Calculated properties

| formula | case | theory | remark | onset of the O K-edge absorption (where the cross-section reaches 0.25 Mb) [eV] | centroid of the O K-edge absorption (over 528 to 548 eV) [eV] | peak energy of the O K-edge absorption (1st of 3 peaks) [eV] | peak energy of the O K-edge absorption (2nd of 3 peaks) [eV] | peak energy of the O K-edge absorption (3rd of 3 peaks) [eV] |
|---|---|---|---|---|---|---|---|---|
| amorphous InGaZnO4 | O atom (neighbours Ga at 1.90 Å (which has 5 O), In at 2.09 Å (6 O), In at 2.10 Å (5 O); 2.55 Å from the defect) at an O vacancy (charge +2; the missing O was bonded to 2 In and 1 Zn; nearest metals Zn at 2.1 Å, In at 2.2 Å, In at 2.4 Å, Ga at 3.1 Å and Ga at 3.4 Å), 1 eV broadening, energy scale calibrated to ZnO's measured peak | r²SCAN with half a core hole | such values missed their lab check; a learned potential made the glass | 531.39 | 538.49 | 533.0 | 537.4 | 539.7 |